Simulation summary

crystal  space group  system  functional  remark  result
AlN  P63mc  interstitial He at the I1 stacking fault on (0001), charge 0  HSE06 on r2SCAN geometries  not checked against measurements  segregation energy at the lowest-energy site in the fault (negative = bound) 0.322 eV; minimum segregation energy among sites near the fault, negative if attractive -0.005 eV
O-covered C54-TiSi2(111) surface with Si termination (atomic O adlayer)  -  A = 1.36 nm²  rev-vdW-DF2  not checked against measurements; the surface itself rearranges; may be far too high, as forms that rebuild the surface were set aside  mean reaction energy per adsorbate for forming the adlayer from O2(g), at 17.6 nm⁻² -3.91 eV
rhombohedral NbLiO3  R3c, No. 161  Si interstitial  r2SCAN  the guest may have taken a host atom's site  distance between Si and its nearest neighbor O in the +4 charge state 1.76 Å
orthorhombic Pca2_1 ZrO2 with La and Al on 6.25% and 6.25% of the cation sites and compensating V_O on 3.12% of the O sites  -  σ = 0, Zr28La2Al2O62 SQS (one configuration), monodomain, direction 1 = longest axis, direction 3 = +P defined from the fluorite structure  HSE06  not checked against measurements; the polar phase is strongly distorted  elastic constant C44 60 GPa; elastic constant C55 43 GPa; elastic constant C66 76 GPa